Computed values

When hexagonal calcium magnesium nickel boride CaMgNi₃B [P6/mmm, No. 191] is calculated with r²SCAN, the colour CIELAB (L*) is 79, the colour CIELAB (a*) is -1, the colour CIELAB (b*) is 7 and the colour CIELAB (C*) is 7.
When orthorhombic calcium silver silicide Ca₅Ag₂Si₂ [Cmce, No. 64] is calculated with r²SCAN, the colour CIELAB (L*) is 71, the colour CIELAB (a*) is 5, the colour CIELAB (b*) is -13 and the colour CIELAB (C*) is 14.
We ran r²SCAN on tetragonal zirconium rhodium gallium boride Zr₂Rh₅GaB₂ [P4/mbm, No. 127] and found that its colour CIELAB (L*) is 76, its colour CIELAB (a*) is 1, its colour CIELAB (b*) is 6 and its colour CIELAB (C*) is 6.
We ran r²SCAN on Y4AuSe3 [Cmmm] and found that its colour CIELAB (L*) is 67, its colour CIELAB (a*) is -3, its colour CIELAB (b*) is 8 and its colour CIELAB (C*) is 9.
When tetragonal Mg₆CuZn intermetallic [I4/mmm, No. 139] is calculated with r²SCAN, the colour CIELAB (L*) is 95, the colour CIELAB (a*) is 0.00, the colour CIELAB (b*) is -1 and the colour CIELAB (C*) is 1.
When Al [Pm-3n] is calculated with r²SCAN, the colour CIELAB (L*) is 97, the colour CIELAB (a*) is 0.00, the colour CIELAB (b*) is 0.00 and the colour CIELAB (C*) is 0.00.
We ran r²SCAN on orthorhombic Sc₅HfRh₆ intermetallic [Cmmm, No. 65] and found that its colour CIELAB (L*) is 71, its colour CIELAB (a*) is 10, its colour CIELAB (b*) is 14 and its colour CIELAB (C*) is 17.
We ran r²SCAN on BaIr2BP [I4mm] and found that its colour CIELAB (L*) is 67, its colour CIELAB (a*) is 4, its colour CIELAB (b*) is 3 and its colour CIELAB (C*) is 5.